formula & space group & case & functional & remark & surface energy [J/m2] \\
\hline
Sc2TiNbGe2 & P-4m2 & (001) surface, 7.3 Å film & PET-OMAD-S (machine-learned potential) & - & 0.93 \\
AlAuTa(001) surface & P4/nmm & 8.7 Å film & PBEsol & - & 1.20 \\
BiSnIn2Au(11-20) surface & P3m1 & 6.8 Å film & TM & doubtful: it includes the strain energy of another functional's geometry & 0.55 \\
Rb5ClI4(100) surface & Immm & 10.0 Å film & PET-OMat-S (machine-learned potential) & - & 0.15 \\
WZnCd2O6(010) surface & P2_1/c & 8.2 Å film & PBEsol & - & 0.90 \\
ZnBa2NAs(010) surface & P2_1/m & 6.2 Å film & BEEF-vdW & doubtful: it includes the strain energy of another functional's geometry & 0.81 \\
NiPdCo(100) surface & C2/m & 15.9 Å film & r²SCAN & - & 1.91 \\
Zr2RuGe2 & P4/mbm & (100) surface, 12.9 Å film & r²SCAN+D3(BJ) & - & 2.34 \\